Simulation summary

r2SCAN predicts that the (110) surface of V2Cr2GaSe8 (Imm2) (10.1 Å film) has a surface formation energy of 0.28 J/m2.
r2SCAN predicts that SrCuSb (11-20) (P6_3/mmc, No. 194) (slab thickness = 6.7 Å) has a surface formation energy of 0.88 J/m2.
HSE06 gives the (11-20) surface of Fe2Si (diiron silicide) (P-3m1, No. 164) (slab thickness = 5.8 Å) (remark: doubtful: it includes the strain energy of another functional's geometry) a surface formation energy of 1.32 J/m2.
HISS predicts that the (11-20) surface of CaSb (R3m) (9.7 Å film) (remark: doubtful: it includes the strain energy of another functional's geometry) has a surface formation energy of 0.74 J/m2.
r2SCAN+SOC predicts that SrAu2In (10-10) (P6_3/mmc, No. 194) (slab thickness = 4.1 Å) (remark: doubtful: it includes the strain energy of another functional's geometry) has a surface formation energy of 0.95 J/m2.
r2SCAN+SOC predicts that Pt4Ag (10-11) (R-3m, No. 166) (slab thickness = 9.5 Å) (remark: doubtful: it includes the strain energy of another functional's geometry) has a surface formation energy of 1.82 J/m2.
HSE06 predicts that the (010) surface of Cs2SrSn2Se4 (C2/m) (4.2 Å film) (remark: doubtful: the cells may differ in a second way, such as a distortion that only some of them made, so their differences needn't come from the stated change) has a surface formation energy of 0.20 J/m2.
vdW-DF-cx gives the (110) surface of Ru2PtCuAl2 (P4/mmm) (8.5 Å film) (remark: doubtful: it includes the strain energy of another functional's geometry) a surface formation energy of 2.21 J/m2.
PBEsol gives V5Ru2 (001) (C2/m, No. 12) (slab thickness = 13.1 Å) a surface formation energy of 3.25 J/m2.
SevenNet-0 (machine-learned potential) gives ordered PdIn0.75Al0.25 (110) (P4/mmm, No. 123) (slab thickness = 4.4 Å) a surface formation energy of 0.81 J/m2.
PET-OMat-S (machine-learned potential) predicts that MnCo5 (110) (P4/mmm, No. 123) (slab thickness = 6.9 Å) has a surface formation energy of 2.57 J/m2.
LDA gives BaGaAlTe4 (100) (P4/nbm, No. 125) (slab thickness = 16.8 Å) (remark: doubtful: it includes the strain energy of another functional's geometry) a surface formation energy of 0.34 J/m2.